[r2SCAN meta-GGA] ZnS (#55), partner: Ag(001): work of adhesion W_ad on Ag(001) (r2SCAN) = 0.47 J/m², r2SCAN wetting ratio with Ag(001) = 0.23, interfacial energy with Ag(001) (r2SCAN) = 0.95 J/m²
[r2SCAN meta-GGA] AlGaTeO6 (#102), partner: Ag(001): work of adhesion W_ad on Ag(001) (r2SCAN) = 1.29 J/m²
[r2SCAN meta-GGA] TiBaNaSbO6 (#129), partner: Ag(001): work of adhesion W_ad on Ag(001) (r2SCAN) = 0.95 J/m²
[r2SCAN meta-GGA] In2TeO6 (#150), partner: Ag(001): work of adhesion W_ad on Ag(001) (r2SCAN) = 1.20 J/m², r2SCAN wetting ratio with Ag(001) = 0.60, interfacial energy with Ag(001) (r2SCAN) = 1.36 J/m²